Simulation summary

| formula | system | method | remark | result |
|---|---|---|---|---|
| thermal ALD of ruthenium on Ru(0001) with RuOF$_4$ as the precursor and 1,3-cyclohexadiene as the co-reactant | doses: 10 Pa for 2 s then 100 Pa for 10 s, with 5 s purges, chd: 1,3-cyclohexadiene | a mean-field microkinetic model on r2SCAN+rVV10//rev-vdW-DF2 (worse than guessing on published processes) | this model missed its lab check; no growth of Ru, with solid C favoured; that may be false, as this functional puts deposition too far uphill | net Ru atom uptake per ALD cycle at 200 °C 0.00 atoms/nm² |
| RuH$_2$(PF$_3$)$_4$/SiH$_3$N(CH$_3$)$_2$ thermal ALD process for RuSi on Ru/Si-terminated RuSi(110) (CsCl structure) | doses: 10 Pa for 2 s then 100 Pa for 10 s, with 5 s purges | a mean-field microkinetic model on rev-vdW-DF2 (worse than guessing on published processes) | this model missed its lab check; growth from the precursor alone may be false; saturation is unsure, as dense layers rebuild the surface; no growth of RuSi, with solid C favoured; that may be false, as this functional puts deposition too far uphill; the precursor alone deposits more if its residues can form a compound | net Ru atom uptake per ALD cycle at 300 °C 0.013 atoms/nm²; net Si atom uptake per ALD cycle at 300 °C 0.020 atoms/nm²; net Ru atom uptake per ALD cycle at 400 °C 0.018 atoms/nm²; net Si atom uptake per ALD cycle at 400 °C 0.027 atoms/nm² |